First-principles data

When V₄OF₁₁ in #1 is calculated with r²SCAN+U, the effective density of valence states at 300 K is 4.2e+20 per cm³ and the distance to the next valence band of its spin is 0.13 eV.